compound, space group, method, result
Ni3Sb2Se2, C2/m, r²SCAN, elastic constant (C11) 145 GPa; elastic constant (C12) 75.7 GPa; elastic constant (C13) 51.0 GPa; elastic constant (C22) 166 GPa; elastic constant (C23) 65.3 GPa; elastic constant (C33) 158 GPa
Sr3InN3, P63/m, r²SCAN, elastic constant (C11) 126 GPa; elastic constant (C12) 39.5 GPa; elastic constant (C13) 38.4 GPa; elastic constant (C33) 126 GPa; elastic constant (C44) 40.4 GPa
Cs3Ge2O11U2, P21/c, r2SCAN+U, theoretical least direct gap 1.64 eV; theoretical band gap with spin-orbit coupling 1.39 eV
Bi4CaPd6, P-6m2, r²SCAN, interband ε2 (0.5 eV) 105; interband ε2 (0.75 eV) 58; interband ε2 (1 eV) 32; interband ε2 (1.25 eV) 28; interband ε2 (1.5 eV) 21; interband ε2 (2 eV) 12